First-principles data

Hf4SeS (space group P-6m2), Ti substituting for Hf (3-fold site), 1 in 16 by DFT-LDA (remark: doubtful: it includes the strain energy of another functional's geometry) -> energy of substitution 0.24 eV
KPO2F2 (space group Pnma), Si substituting for P, 1 in 4 by PBEsol+D3(BJ) (remark: doubtful: it includes the strain energy of another functional's geometry) -> energy of substitution 0.90 eV
Co8Ta3Ti (space group P-4m2, no. 115), vanadium at the Ta position (next to 12 Co and 4 Ta), 1 in 6 by GGA-PBEsol -> energy of substitution 0.52 eV
Al2AsSb (space group Cm, no. 8), Sn(Sb) defect (site 1 of 3), 1 in 8 by HSE -> energy of substitution 0.70 eV
chalcopyrite cadmium tin phosphide, Au(Cd) defect, 1 in 8 by r²SCAN+D3(BJ) -> energy of substitution 1.15 eV
YBaB12 (space group Fm-3m, no. 225), K(Ba) defect, 1 in 4 by r²SCAN -> energy of substitution 1.57 eV
Mg2OS (space group Pmmn), Po substituting for S, 1 in 8 by HSE -> energy of substitution 2.85 eV
Ga3K (space group F222, no. 22), Al(Ga) defect (5-fold site), 1 in 18 by r²SCAN+SOC (remark: doubtful: it includes the strain energy of another functional's geometry) -> energy of substitution 0.27 eV
wattersite Hg5CrO6, Ag(Hg) defect (site 1 of 3), 1 in 10 by r²SCAN -> energy of substitution 0.55 eV
β-W-type InNb3, Ta(In) defect, 1 in 8 by mBEEF (remark: doubtful: it includes the strain energy of another functional's geometry) -> energy of substitution -0.48 eV
Y2Pt4NiGa3 (space group C222), Al substituting for Ga (8-fold site), 1 in 9 by HSE (remark: doubtful: it includes the strain energy of another functional's geometry) -> energy of substitution -0.39 eV
cubic barium zirconate, Rh(Zr) defect, 1 in 7 by r²SCAN (remark: doubtful: two programs disagree under PBEsol) -> energy of substitution 8.87 eV